Calculated properties

GaSF in P3m1, trigonal, P = 1 GPa by DD-r2SCANH → calculated band gap 5.72 eV
TiSrH4 in R-3m, rhombohedral, P = 8 GPa by DFT (PBEsol) → volume 9.4 Å³ per atom
Sn2PtNiSr in P4/nmm, tetragonal by PBEsol+DMFT → largest lasting moment of a d shell in the paramagnet 0.074 μB, largest instantaneous moment of a d shell 0.945 μB, mass enhancement of the quasiparticles 1.134
Ni2LaS4 in I41/a, tetragonal, ferromagnetic by r2SCAN meta-GGA → largest spin moment on one atom 0.446 μB
PbRb2Br2I2 in I4/mmm, tetragonal by vdW-DF3-opt2 → formation energy -1.51 eV per atom
CdLi2SiSe4 in I-42m, tetragonal by DFT (PBEsol) → electron effective mass 0.19 electron masses
CoAl7MoTa2 in Cm, monoclinic by AM05 → calculated band gap 0.00 eV
Ag2As2SeS5 in Cm, monoclinic, P = 3 GPa by r2SCAN meta-GGA → density of states within about 0.2 eV of the Fermi level 0.399 states/eV per atom
alpha-tin selenide in Pnma, orthorhombic, [100], [010] shear strain component = +3.6% by rev-vdW-DF2 → hole mass (harmonic mean over directions) 0.253 m_e, median energy of the optical transitions 2.418 eV, energy relative to the unstrained cell 1.235 meV/atom, shear stress 0.398 GPa; vs measured: unstrained SnSe (orthorhombic, distorted NaCl, Pnma): hole mass = 0.15 m_e
cobalt(III) selenide (Co2Se3) in R-3, rhombohedral by MS-PBEl → magnetic moment 0.22 μB per atom
beta-Mn2V2O7 in C2/m, -1.6% biaxial strain in the (001) plane by GAM (remark: without LO-TO splitting) → highest zone-center phonon 841 cm⁻¹
NbYS4 in I41/a, tetragonal by HSE06 hybrid DFT → volume 22.7 Å³ per atom
MnScAsO in P4/nmm, tetragonal, 90° spiral magnetic order by HSE06 hybrid DFT → largest spin moment on one atom 3.731 μB
Ni2CoSe4 in C2/m, monoclinic, biaxial ε∥ = -0.5%, (010) plane by PBEsol+DMFT → calculated band gap 0.00 eV
HgZnMg2SSe3 in Pm, monoclinic, P = 4 GPa by LMBJ → calculated smallest direct gap 2.077 eV
Pd2Mn in C2/m, monoclinic by SevenNet-0 (machine-learned potential) (remark: without LO-TO splitting) → highest zone-center phonon 184 cm⁻¹